Simulation summary

1. RuMnBaP$_{2}$(100) surface (I$\bar{4}$m2), 5.8 Å thick film: rMS-RPBEl (remark: doubtful: it includes the strain energy of another functional's geometry) surface energy 1.2 J/m^2
2. Al$_{8}$Rh$_{2}$Ti (Immm), neutral Al vacancy (next to 8 Al, 2 Rh and 2 Ti), 33 atoms/cell: r2SCAN density of states N(E) averaged over approximately E$_{F}$ ± 0.4 eV 0.408 states/eV per atom
3. C54-TiSi$_{2}$(110) surface, 8.2 Å thick film: PBEsol density of states N(E) averaged over approximately E$_{F}$ ± 0.2 eV 0.585 states/eV per atom
4. ZrHf$_{2}$Sc$_{3}$N$_{6}$(010) surface (C2/m), 4.8 Å thick film: r2SCAN+SOC density of states N(E) averaged over approximately E$_{F}$ ± 0.2 eV 0.510 states/eV per atom
5. Ti₂WMoC₄ (R3m): PBEsol bulk modulus 319 GPa
6. Al$_{2}$InSb$_{3}$(010) surface (Cc), 13.3 Å thick film: HSE06 ⟨d$_{NN}$⟩ 2.686 Å, geometric slab thickness excluding atomic radii 11.61 Å, shortest interatomic distance 2.635 Å
7. Bi4SSe5 (Cm): r2SCAN+D3(BJ) enthalpy of formation -0.4 eV atom⁻¹
8. Au$_{2}$Pd$_{2}$V(110) surface (I4/mmm), 7.8 Å thick film: r2SCAN vacuum work function 4.9 eV
9. Sc$_{2}$KRbAs$_{2}$O(100) surface (I4mm), 8.7 Å thick film: PBEsol (remark: doubtful: the gap is so narrow that the bands may be crossed or inverted) calculated band gap 0.1 eV
10. Zn$_{5}$S$_{2}$Te$_{3}$ (I$\bar{4}$m2), Ga atom occupying a Zn lattice site (next to 4 S), substitution level 1/15: r2SCAN+D3(BJ)-ATM energy of substitution 1.6 eV
11. YMnGe (P4/nmm), (001) surface, 14.3 Å film: PBEsol+DMFT largest paramagnetic-state d-shell local moment at long times 2.444 μ_B, instantaneous d-shell moment (maximum over sites) 2.923 μ_B
12. Au$_{3}$Yb(100) surface (Pmmn), 9.9 Å thick film: PBEsol (remark: doubtful) density of states N(E) averaged over approximately E$_{F}$ ± 0.2 eV 2.861 states/eV per atom
13. Bi$_{2}$Ba$_{2}$Se$_{5}$ (P$\bar{3}$m1): HSE06+D3(BJ) calculated widest gap in the density of states around E$_{F}$ 1.031 eV, calculated E$_{LUMO}$ − E$_{HOMO}$ 1.031 eV
14. C3NH5Br (P-1), sheet, 1 layer: rVV10 (remark: doubtful: two programs disagree under rVV10) harmonic average of the effective mass of holes over crystal directions 3.592 m₀
15. PbCs$_{2}$Cl$_{6}$ (P$\bar{3}$m1): OFR2 electron effective mass 0.77 m₀
16. GaAg$_{3}$Ba$_{4}$ (Pmm2), neutral Ag vacancy (site 1 of 3), 32-atom cell, chemical potentials of the pure elements: PET-OMat-S (machine-learned potential) E$_{form}$ 0.8 eV
17. PtBi2 (P-3m1), Sb substituting for Bi, 16.7% Sb: LDA density of states N(E) averaged over approximately E$_{F}$ ± 0.4 eV 0.550 states/eV per atom
18. HfScN$_{2}$ (R$\bar{3}$m): HSE12s calculated band gap 0.0 eV
19. tau-MnAl (P4/mmm), Sb substituting for Mn, 1 in 16: HSE06 (remark: doubtful) energy of substitution 1.4 eV
20. Al$_{2}$Ga$_{3}$P$_{2}$Sb$_{3}$ (R3m), neutral Ga-on-Al antisite (next to 3 P and 1 Sb), 30-atom cell, chemical potentials of the pure elements: LDA E$_{form}$ 0.4 eV
21. CaLaCo4Ge4 (P4/mmm), Sr substituting for La, 1 in 4: PBEsol energy of substitution 0.8 eV
22. AuAgS$_{2}$(010) surface (C2/m), 5.4 Å thick film: LDA vacuum work function 5.5 eV
23. InScN$_{2}$ (P3m1): WC calculated band gap 1.4 eV
24. MgTeMoO$_{6}$ (P2$_{1}$2$_{1}$2), freestanding sheet, 1-layer: r2SCAN+rVV10 calculated band gap 3.5 eV
25. Mn$_{4}$Sr$_{2}$Si$_{3}$Ge (Amm2): PBEsol density of states N(E) averaged over approximately E$_{F}$ ± 0.4 eV 0.618 states/eV per atom, spin polarisation of the electronic states near the Fermi level -31.02 %, Voigt–Reuss–Hill shear modulus 59.89 GPa, Hill Young's modulus E$_{H}$ 144.2 GPa, highest Gamma-point phonon wavenumber of the calculated cell 379.8 1/cm, maximum spin magnetic moment on a single atom 2.007 μ_B
26. Ga$_{7}$InTeSe$_{7}$ (P3m1), Cl atom occupying a Se lattice site (site 3 of 7), substitution level 1/21: MACE-MPA-0+D3(BJ) (machine-learned potential) energy of substitution -0.1 eV
27. MnSr$_{2}$S$_{2}$F$_{2}$ (P$\bar{4}$m2), neutral Mn-on-Sr antisite, 28 atoms/cell: MS1 calculated widest gap in the density of states around E$_{F}$ 2.397 eV, calculated E$_{LUMO}$ − E$_{HOMO}$ 2.397 eV
28. SnCdPbTe$_{3}$(010) surface (Imm2), 12.6 Å thick film: BEEF-vdW ionization energy 4.4 eV
29. YScN2 (I41/amd), (110) surface, 13.3 Å film: AM05 (remark: doubtful: it includes the strain energy of another functional's geometry) surface energy 2.3 J/m^2
30. BiAuCa (R$\bar{3}$m), neutral Ca-on-Au antisite, 24 atoms/cell: BLYP density of states N(E) averaged over approximately E$_{F}$ ± 0.4 eV 0.267 states/eV per atom
31. Y2Pd2In (P4/mbm), (100) surface, 15.3 Å film: PBEsol density of states N(E) averaged over approximately E$_{F}$ ± 0.2 eV 0.614 states/eV per atom
32. HfZrSe3Te (C2/m), neutral Hf-on-Zr antisite (next to 6 Se), 36-atom cell: HISS calculated widest gap in the density of states around E$_{F}$ 0.675 eV, calculated E$_{LUMO}$ − E$_{HOMO}$ 0.675 eV